Crystal, Symmetry, Method, Electronic density of states near the Fermi level (within about 0.2 eV) [states/eV per atom], Fermi velocity averaged over the Fermi surface [10⁵ m/s]
hexagonal In (indium), "P63/mmc, no. 194", GGA-PBEsol, 0.451, 10.55